{"formula": "one H2 molecule on free-standing nanoporous graphene (one C6 ring removed, 6 pore-edge C atoms replaced by O)", "case": "physisorbed", "xc": "r2SCAN+rVV10", "distance of its centre of mass from the sheet's mid-plane [Å]": 1.91, "lateral distance of its centre of mass from the defect's centre [Å]": 0.12, "acute angle between the molecule's axis and the sheet's normal [degrees]": 18, "Bader charge of the molecule [e]": 0.00, "shortest distance from the molecule's H to the sheet's O [Å]": 3.05, "H-H bond length in the molecule [Å]": 0.743}
{"formula": "one H2O molecule on free-standing monolayer h-BN with a triangular nine-atom hole (six B and three N) whose 9 rim atoms each carry one H", "case": "in its physisorption well on the way out", "xc": "r2SCAN+rVV10", "distance of its centre of mass from the sheet's mid-plane [Å]": 2.10, "lateral distance of its centre of mass from the defect's centre [Å]": 1.37, "angle between the line from the molecule's O to the mean of its H and the normal that points away from the sheet [degrees]": 53, "Bader charge of the molecule [e]": -0.01, "shortest distance from the molecule's H to the sheet's N [Å]": 2.17, "shortest distance from the molecule's O to the sheet's H [Å]": 2.25}
{"formula": "one HF molecule on free-standing monolayer 1H-WSe2 with two Se vacancies, one in each face and as close as they can be", "case": "physisorbed", "xc": "r2SCAN+rVV10", "remark": "the molecule can also react with the sheet", "distance of its centre of mass from the sheet's mid-plane [Å]": 3.31, "lateral distance of its centre of mass from the defect's centre [Å]": 0.02, "angle between the line from the molecule's F to its H and the normal that points away from the sheet [degrees]": 179, "Bader charge of the molecule [e]": -0.11, "shortest distance from the molecule's H to the sheet's W [Å]": 2.90, "F-H bond length in the molecule [Å]": 0.950}